We ran r²SCAN+rVV10 on hexagonal Al4SiC4 and found that its theoretical density is 3.04 g cm⁻³, its E_compound − E_competing phases is 51 meV per atom and its cohesive energy is 5.82 eV per atom. In the lab, it shows a density of 3.03 g/cm³ (hexagonal). We ran r2SCAN meta-GGA on tetragonal Co2NbAl (No. 123) and found that its theoretical density is 7.46 g cm⁻³, its E_compound − E_competing phases is 146 meV per atom, its cohesive energy is 5.17 eV per atom and its electronic density of states at the Fermi level N(E_F) is 0.33 per eV per atom. We ran r²SCAN+rVV10 on tetragonal Mg2SnP2Te (No. 119) and found that its theoretical density is 3.63 g cm⁻³, its E_compound − E_competing phases is 42 meV per atom and its cohesive energy is 3.35 eV per atom. We ran DFT (PBEsol) on orthorhombic Hf4Ti2Ta6Re3Au4 (No. 65) and found that its theoretical density is 16.19 g cm⁻³, its E_compound − E_competing phases is 86 meV per atom and its electronic density of states at the Fermi level N(E_F) is 0.43 per eV per atom. When tetragonal Ba6Al2Se9 (No. 87) is calculated with r²SCAN+rVV10, the theoretical density is 4.93 g cm⁻³, the E_compound − E_competing phases is 23 meV per atom and the cohesive energy is 4.68 eV per atom. We ran r2SCAN meta-GGA on orthorhombic BaCdH4 (No. 62) and found that its theoretical density is 4.56 g cm⁻³, its E_compound − E_competing phases is -8 meV per atom and its cohesive energy is 2.41 eV per atom. We ran r2SCAN meta-GGA on tetragonal HfGa2Al (No. 139) and found that its theoretical density is 8.57 g cm⁻³, its E_compound − E_competing phases is 71 meV per atom, its cohesive energy is 4.28 eV per atom and its electronic density of states at the Fermi level N(E_F) is 0.26 per eV per atom. When tetragonal EuHg23Cd8S32 (No. 111) is calculated with r²SCAN+rVV10, the theoretical density is 6.76 g cm⁻³, the E_compound − E_competing phases is 49 meV per atom and the cohesive energy is 2.41 eV per atom. When orthorhombic Al7As4PS3 (No. 26) is calculated with r²SCAN+rVV10, the theoretical density is 3.04 g cm⁻³, the E_compound − E_competing phases is 25 meV per atom and the cohesive energy is 4.23 eV per atom. We ran r2SCAN meta-GGA on Hf31RuO64 (Cm) and found that its theoretical density is 10.32 g cm⁻³, its E_compound − E_competing phases is 57 meV per atom and its cohesive energy is 7.68 eV per atom. When orthorhombic SiC (No. 62) is calculated with r2SCAN meta-GGA, the theoretical density is 3.17 g cm⁻³, the E_compound − E_competing phases is 47 meV per atom and the cohesive energy is 6.39 eV per atom. When SiC (phase not stated) is measured, the density is 3200 kg/m³ (filament) and the cohesive energy is 1227.7 kJ/mol. When LuMg2Ni (Cmcm) is calculated with r2SCAN meta-GGA, the theoretical density is 5.66 g cm⁻³, the E_compound − E_competing phases is -3 meV per atom, the cohesive energy is 3.35 eV per atom and the electronic density of states at the Fermi level N(E_F) is 0.47 per eV per atom. When orthorhombic K6SeS2 (No. 71) is calculated with r2SCAN meta-GGA, the theoretical density is 1.98 g cm⁻³, the E_compound − E_competing phases is 2 meV per atom and the cohesive energy is 2.78 eV per atom. We ran DFT (PBEsol) on ZrTiTc (P3m1) and found that its theoretical density is 7.75 g cm⁻³, its E_compound − E_competing phases is 108 meV per atom and its electronic density of states at the Fermi level N(E_F) is 0.81 per eV per atom. When orthorhombic TaNiP (No. 62) is calculated with r2SCAN meta-GGA, the theoretical density is 11.76 g cm⁻³, the E_compound − E_competing phases is 1 meV per atom, the cohesive energy is 6.11 eV per atom and the electronic density of states at the Fermi level N(E_F) is 0.13 per eV per atom. When monoclinic Si3O6S (No. 4) is calculated with r2SCAN meta-GGA, the theoretical density is 2.10 g cm⁻³, the E_compound − E_competing phases is 18 meV per atom and the cohesive energy is 6.10 eV per atom.